Computed values

tetragonal Ba2MgSi2O7 by r2SCAN+U, scaled to measurement -> energy of Mn²⁺'s emission from r2SCAN+U 2.28 eV
Mg3 Pd13 Sb2 (#139) by DFT-r2SCAN -> density 9.52 g/cm³, energy above competing phases -3 meV/atom, cohesive energy 4.03 eV/atom, states at Fermi level 0.25 per eV per atom
Au on BeTe-capped GaP(110) (cap thickness: 1 atomic layers) by DFT-PBEsol -> work of separation 1.35 J/m²
Al2O3: the α-Al2O3(0001) surface with 2 Al and 2 F added, and 1 O removed, structure eb58ce by DFT-r2SCAN -> energy from the start -0.26 eV
GaP–GaAs alloy (20% GaAs) doped with Be to 10^16.4 cm⁻³, grown at 725 °C, anion share 0 and a hydrogen partial pressure of 10^−1.5 bar, with a post-growth anneal at 375 °C by VASP (PBEsol with hybrid band edges) (remark: an upper limit) -> log10 of the compensating charge per cm³ 12
Si: the Si(001) surface with 1 P and 1 H added, structure 26a364 by DFT-r2SCAN -> energy from the start -1.65 eV
O20 Pb2 Sn1 Ti7 (#35), (0 1 0) facet by r2SCAN+rVV10 -> semilocal ionisation energy 7.45 eV, semilocal electron affinity 5.89 eV
Al6 Ba1 La1 (#51) by DFT-r2SCAN -> density 3.76 g/cm³, energy above competing phases 34 meV/atom, cohesive energy 3.80 eV/atom, states at Fermi level 0.37 per eV per atom